DFT results

Task: estimate the r2SCAN (VASP, relaxed) result for Sb for Si in plane 1 (site 1, with 3 Ti and 3 Si as neighbours) at a contact of amorphous Ti0.50Si0.50 on Si, sample 7.
Answer: segregation energy from the bulk -1.38 eV, shift of the electron barrier -0.123 eV and volume added by the dopant 10.7 Å³